Computed values

compound	space group	case	method	surface formation energy [J m-2]
vanadium tungsten germanide (V<sub>3</sub>W<sub>3</sub>Ge<sub>2</sub>)	R32, No. 155	(10-10) surface plane, 9.8 Å thick film	DFT-r2SCAN	2.77